{"formula": "bare anatase TiO2(101)", "case": "reaction HfCl4 → HfCl3* + Cl* (dissociative adsorption), 1.16 nm² cell", "xc": "RPBE//r2SCAN+rVV10", "remark": "r2SCAN+rVV10 missed its lab check on barriers; a higher saddle may lie on the way", "activation barrier (from the adsorbed state) [eV]": 0.37, "transition-state energy (relative to the separated reactants) [eV]": 0.18, "reverse barrier [eV]": 0.21}
{"formula": "α-cristobalite SiO2(101) at a single-silanol coverage of 4.9 groups/nm²", "case": "etch step (*O)3SiF + HCl(g) + H2O(g) → (*O)2SiClF + *OH + H2O(g) (HCl breaking the Si-O back bond, with H2O as the proton's relay), periodic slab with a lateral area of 1.63 nm²", "xc": "HSE06-D3(BJ)//r2SCAN+rVV10", "remark": "r2SCAN+rVV10 missed its lab check on barriers; a lower adsorbed state, with the proton already passed, may exist", "activation barrier (from the adsorbed state) [eV]": 1.65}
{"formula": "amorphous HfO2 with 6.7 OH/nm²", "case": "reaction Ru(C6H6)(chd) → Ru(C6H6)* + chd (Ru(C6H6)(chd) = (benzene)(1,3-cyclohexadiene)ruthenium), lateral cell area: 1.19 nm²", "xc": "optB88-vdW//r2SCAN+rVV10", "remark": "r2SCAN+rVV10 missed its lab check on barriers; a higher saddle may lie on the way; a lower path may exist; a structure isn't fully relaxed; crowded by its periodic images; one patch of a glass that a learned potential made; the saddle covers only part of the step; the saddle may be that of another motion", "activation barrier (from the adsorbed state) [eV]": 2.67, "transition-state energy (relative to the separated reactants) [eV]": 1.33}
{"formula": "Si(001)-(2×1):Cl", "case": "reaction H2(g) + Cl* → H* + HCl(g) (exchange with a surface group; the two bonds swap partners) at a surface Si atom, 2.36 nm² slab cell", "xc": "HSE06-D3(BJ)//r2SCAN+rVV10", "remark": "not checked against measurements", "activation barrier (from the adsorbed state) [eV]": 1.99, "transition-state energy (relative to the separated reactants) [eV]": 1.94, "reverse barrier (from the adsorbed products) [eV]": 1.34}
{"formula": "clean (110) facet of Mo", "case": "reaction IMe → C5H7N2* + H* (by C-H scission; IMe = 1,3-dimethylimidazol-2-ylidene), lateral cell area: 1.12 nm²", "xc": "optB88-vdW//r2SCAN+rVV10", "remark": "r2SCAN+rVV10 missed its lab check on barriers", "activation barrier (from the adsorbed state) [eV]": 1.01, "transition-state energy (relative to the separated reactants) [eV]": -2.25}
{"formula": "hydroxylated α-Al2O3(0001), with 15.3 bridging OH per nm²", "case": "reaction O-AlMe(OiPr)* → O-AlHMe* + Me2C=O (β-hydride elimination; following O-H* + AlMe2(OiPr) → O-AlMe(OiPr)* + CH4; the grafted Al is bonded to one O and one OH of the surface), 1.37 nm² cell", "xc": "ωB97M-V//r2SCAN+rVV10", "remark": "not checked against measurements; a lower path may exist", "activation barrier [eV]": 2.40, "reverse barrier (from the adsorbed products) [eV]": 0.55, "overall barrier (largest rise from any state to a later one, desorption included) [eV]": 2.53}
{"formula": "clean Si(001)-2×1, strained by +3.0% in its plane", "case": "reaction Ge (adatom) + Si (top layer) → Ge (top layer) + Si (adatom) (an adatom's exchange into the top layer), 2.51 nm² cell", "xc": "HSE06-D3(BJ)//r2SCAN+rVV10", "remark": "not checked against measurements; a bare dimer is flat rather than buckled in some state; on this stretched face a flat dimer may be lower", "activation barrier (from the start of the path) [eV]": 1.46, "reverse barrier [eV]": 0.69, "overall barrier (largest rise from any state to a later one) [eV]": 1.46}
{"formula": "(2×1) Ge(100) with one bromine atom chemisorbed on each atom of the surface dimers", "case": "etch step (*Ge)2(*GeBr)GeBr + HBr(g) → (*Ge)2GeBr2 + *GeHBr (HBr breaking the Ge-Ge dimer bond), periodic slab with a lateral area of 1.28 nm²", "xc": "RPBE//r2SCAN+rVV10", "remark": "r2SCAN+rVV10 missed its lab check on barriers", "activation barrier (from the adsorbed state) [eV]": 2.33, "transition-state energy (relative to the separated reactants) [eV]": 2.38, "reverse barrier [eV]": 0.98, "overall barrier (largest rise from any state to a later one) [eV]": 2.38}
{"formula": "bare TiN(100)", "case": "reaction WCl5 → WCl4* + Cl* at a full inhibitor layer of acetylacetone (enol) (bound by Hacac → C5H7O2* + ½ H2; 3.4 per nm²), 1.78 nm² cell", "xc": "optB88-vdW//r2SCAN+rVV10", "remark": "not checked against measurements; the adsorbed precursor is ionized, so this holds only at about one per cell", "activation barrier (from the adsorbed state) [eV]": 1.72}
{"formula": "β-phase Si3N4(0001) with surface group densities of 6.0 nm⁻² (NH2) and 6.0 nm⁻² (NH)", "case": "reaction N-H* + SiH2(NEt2)2 → N-SiH2(NEt2)* + HNEt2 (first ligand exchange), 1.50 nm² slab cell", "xc": "r2SCAN+rVV10", "remark": "this method missed its lab check on barriers", "activation barrier (from the adsorbed state) [eV]": 1.17, "transition-state energy (relative to the separated reactants) [eV]": 0.52, "reverse barrier (from the adsorbed products) [eV]": 1.31, "overall barrier (largest rise from any state to a later one, desorption included) [eV]": 1.17}